Computed values

Atomic fluorine adsorbed on the (0001) surface of Ru (ruthenium) (space group P63/mmc, No. 194) (type-B close-packed step (triangular microfacet) of the unreconstructed (01-19) vicinal face, alternating A and B steps at a mean spacing of 10.5 Å, F coverage of one per 8.1 Å of step) was studied in RPBE on rescaled PBEsol geometries (remark: not checked against measurements), where its step binding energy (most stable step site vs. most stable terrace site, positive if the step is favored) equals 0.45 eV, its shift in step-edge energy per unit length for terrace-to-step transfer of fluorine equals -55 meV/Å, its log₁₀ of the step/terrace Boltzmann population ratio per site at 25 °C (lowest-energy site of each, dilute limit) equals 7.6, its log₁₀ of the step/terrace Boltzmann population ratio per site at 200 °C (lowest-energy site of each, dilute limit) equals 4.8 and its log₁₀ of the step/terrace Boltzmann population ratio per site at 400 °C (lowest-energy site of each, dilute limit) equals 3.4.